Calculated properties

Q: What does r²SCAN give for CaLaNS [R3m, #160]?
A: The electron band mass is 0.64 m_0.

Task: estimate the r²SCAN+U+rVV10 result for MnGa2I2Cl6 [C2/m, #12].
Answer: Mn 3d PDOS per atom integrated over occupied states 5.2, VBM-referenced center of mass of the occupied Mn 3d partial DOS -3.34 eV, Ga 4s PDOS per atom integrated over occupied states 0.9, VBM-referenced center of mass of the occupied Ga 4s partial DOS -8.02 eV, Ga 4p PDOS per atom integrated over occupied states 1.6 and I 5p PDOS per atom integrated over occupied states 5.2

Q: What does r²SCAN give for Mg5Pd [P4/mmm]?
A: The volume-normalized absorption cross section of a small nanosphere in water (400–700 nm) is 9.0 μm²/μm³ and the volume-normalized absorption cross section of a small nanosphere in water (700–1350 nm) is 2.1 μm²/μm³.

Task: estimate the r²SCAN result for LaTeO4Cl [C2/m, #12].
Answer: electron band mass 1.60 m_0